Computed values

Zr4CuP (P4/mcc, tetragonal) by DFT-r2SCAN -> per-axis rms displacement of Zr atoms from equilibrium at 298 K 0.074 Å, per-axis rms displacement of Cu atoms from equilibrium at 298 K 0.083 Å, per-axis rms displacement of P atoms from equilibrium at 298 K 0.082 Å